{"formula": "FeB-type ZrSi", "xc": "r²SCAN", "bulk modulus [GPa]": 149}
{"formula": "monoclinic lithium chromium oxide Li₂Cr₂O₇(001) surface", "sg": "No. 15", "case": "spin-unpolarized", "xc": "r²SCAN", "surface energy per unit area [J/m2]": 0.30}
{"formula": "tetragonal Ga₄GeSb₂Te(112) surface", "sg": "No. 82", "xc": "r2SCAN+rVV10", "surface energy per unit area [J/m2]": 0.82}
{"formula": "rhombohedral Ge₃As₂Te₆", "sg": "No. 166", "observed": "density 6.29 g/cm³ (trigonal, X-ray density)", "xc": "r2SCAN+rVV10", "mass density [g/cm3]": 6.32, "formation energy with respect to competing phases [meV per atom]": 34, "cohesive energy (E_coh) [eV atom⁻¹]": 3.04}
{"formula": "orthorhombic CaB₅O₇F₃(010) surface", "sg": "No. 36", "xc": "r²SCAN", "valence band maximum below the vacuum level [eV]": 8.88}
{"formula": "tetragonal sodium nickel hydride Na₂NiH₄", "sg": "No. 139", "xc": "r²SCAN", "formation energy from the elements [eV atom⁻¹]": -0.23}
{"formula": "orthorhombic hafnium niobium carbide HfNbC", "sg": "No. 31", "case": "isolated W solute atom", "xc": "r²SCAN", "dilute heat of solution of W [eV]": 0.67, "E_sol(W) at the solubility limit [eV]": 0.78, "W-induced volume change per dopant atom [Å³]": -6.7}
{"formula": "rhombohedral Bi₂AsSe", "sg": "No. 166", "xc": "r2SCAN+rVV10", "bulk modulus [GPa]": 68}
{"formula": "monoclinic CaYO₂(O₂)", "sg": "No. 8", "case": "(001) slab", "xc": "r²SCAN", "remark": "may be polar", "surface energy per unit area [J/m2]": 0.62}
{"formula": "tetragonal thorium palladium silicide ThPd₂Si₂", "sg": "No. 139", "xc": "r²SCAN", "mass density [g/cm3]": 9.32, "formation energy with respect to competing phases [meV per atom]": -78, "cohesive energy (E_coh) [eV atom⁻¹]": 5.66, "density of states at the Fermi level [per eV per atom]": 0.42}
{"formula": "hexagonal vanadium aluminum nitride V₂AlN", "sg": "No. 194", "case": "spin-unpolarized", "xc": "r2SCAN+rVV10", "G-modulus [GPa]": 138, "Young modulus [GPa]": 334}
{"formula": "orthorhombic hafnium oxide Hf₂O(011) surface", "sg": "No. 58", "xc": "r²SCAN", "vacuum work function [eV]": 3.86}
{"formula": "tetragonal sodium zinc gallium telluride NaZn₂GaTe₄", "sg": "No. 121", "xc": "r2SCAN+rVV10", "V/N [Å³/atom]": 30.7}
{"formula": "rhombohedral strontium iridium oxide Sr₃Ir₂O₉", "sg": "No. 167", "xc": "r²SCAN", "net spin moment [Bohr magnetons per atom]": 0.00}
{"formula": "PbGe2I6", "sg": "R-3m", "xc": "a fit to the RPA's screening (on r2SCAN's bands)", "screening parameter μ [Å⁻¹]": 1.13}
{"formula": "hexagonal BaPdBi intermetallic", "sg": "No. 187", "case": "(112̄1) slab", "xc": "r²SCAN", "surface energy per unit area [J/m2]": 0.62}